Crystal	Case	Theory	Remark	Result
amorphous SiO2 with 4.1 OH per nm²	band of the Si-O stretch of OH bonded to Si (mixed with the motion of the slab's own bonds; the lower in wavenumber of 2 such; one mode per cell) at the reacting site before the step O-H* + Si2Cl6 → O-Si(SiCl3)Cl2* + HCl (SiCl3 = trichlorosilyl), 1.5 nm² cell	rev-vdW-DF2	one small patch, and a learned potential made the glass	average interatomic distance in the bonds that stretch 1.649 Å
β-Si3N4(0001) covered with NH2 (6.0 nm⁻²) and NH (6.0 nm⁻²)	band of the antisymmetric N-C stretch of CH3 bonded to N (mixed with the skeletal bend at Hf bonded to five N; rock of CH3 bonded to N; 2 modes per cell) at the reacting site after the step N-H* + Hf(NMe2)4 → N-Hf(NMe2)3* + HNMe2, computational cell 1.5 nm² in area	r2SCAN+rVV10	the product may have lower forms	average interatomic distance in the bonds that stretch 1.447 Å; longitudinal Cartesian force constant between the bonded atoms 20.2 eV/Å²; proportion of the band due to the named motion 57 %
otherwise H-covered Ge(001)-2×1, with its top layer of Si	band of the Si-H stretch of SiH bonded to Cl and two Ge (one mode per cell) at the reacting site before the step Cl* + H* → HCl(g) (with both atoms from the first of two neighbouring top atoms that aren't dimerised (SiH-Cl and SiH-H); each site atom also has an outer H), computational cell 2.6 nm² in area	r2SCAN+rVV10	-	average interatomic distance in the bonds that stretch 1.493 Å; longitudinal Cartesian force constant between the bonded atoms 15.8 eV/Å²
(001) face of silicon (2×1 structure, rest of the surface covered with H)	band of the Ge-N stretch of NH2 bonded to Ge (mixed with the wag of NH2 bonded to Ge; the lower in wavenumber of 2 such; one mode per cell) at the reacting site after the step NH3(g) → NH2* + H* (at the two atoms of one dimer (bare Ge and bare Ge)), computational cell 2.4 nm² in area	PBEsol	the product may have lower forms	average interatomic distance in the bonds that stretch 1.859 Å
hydroxylated m-HfO2(-111) surface (OH coverage: 2.3 nm⁻² terminal, 2.3 nm⁻² bridging)	band of the O-H stretch of hydrogen-bonded OH bonded to two Hf (the lower in wavenumber of 2 such; one mode per cell) at the reacting site before the step (O)2HfCl2* + H2O → (O)2HfCl(OH)* + HCl (earlier: HfCl4 binds at O-H and loses Cl as HCl, then the grafted group loses Cl as HCl to another O-H), computational cell 1.3 nm² in area	r2SCAN+rVV10	-	average interatomic distance in the bonds that stretch 0.992 Å; longitudinal Cartesian force constant between the bonded atoms 36.0 eV/Å²; hydrogen-to-oxygen distance in the hydrogen bond 1.79 Å
bare molybdenum (110) substrate	band of the symmetric Mo-F stretch of F bonded to three Mo (one mode per cell) at the reacting site before the step F* + H* → HF (earlier: HF dissociates at a bond to H), computational cell 1.1 nm² in area	rev-vdW-DF2	-	average interatomic distance in the bonds that stretch 2.227 Å
fluorinated rutile SnO2(110), with 4.7 terminal F and 4.7 bridging F per nm²	band of the Sn-F stretch of F bonded to Sn (6 modes per cell), computational cell 1.3 nm² in area	r2SCAN+rVV10	-	average interatomic distance in the bonds that stretch 1.904 Å; longitudinal Cartesian force constant between the bonded atoms 23.2 eV/Å²
clean Si0.5Ge0.5(001)-2×1	band of the Si-Si stretch of SiH bonded to two Cl and Si (mixed with the motion of the slab's own bonds; symmetric Si-Cl stretch of Cl bonded to Si; one mode per cell) at the reacting site after the step SiH2Cl2(g) → SiHCl2* + H* (at the two atoms of one dimer (bare Si and bare Si)), computational cell 2.5 nm² in area	PBEsol	the product may have lower forms	average interatomic distance in the bonds that stretch 2.326 Å
hydroxylated α-Al2O3(0001), with 15.3 bridging OH per nm²	band of the O-C stretch of CH3 bonded to O (mixed with the rock of CH3 bonded to O; the higher in wavenumber of 2 such; one mode per cell) at the reacting site after the step O-H* + Hf(OMe)4 → O-Hf(OMe)3* + MeOH, 1.4 nm² cell	PBEsol	the product may have lower forms	average interatomic distance in the bonds that stretch 1.388 Å
saturated AlN(10-10) with one Al–NH2 bond per topmost Al and one N–H bond per topmost N	band of the C-H stretch of CH3 bonded to N (the highest in wavenumber of 3 such; 3 modes per cell) at the reacting site after the step N-H* + Hf(NMe2)4 → N-Hf(NMe2)3* + HNMe2, computational cell 0.9 nm² in area	r2SCAN+rVV10	the product may have lower forms	average interatomic distance in the bonds that stretch 1.092 Å
a-InGaZnO4 terminated by OH at an areal density of 6.9 nm⁻²	band of the O-H stretch of hydrogen-bonded OH bonded to Ga and In (one mode per cell), computational cell 1.2 nm² in area	PBEsol	one small patch, and a learned potential made the glass	average interatomic distance in the bonds that stretch 1.003 Å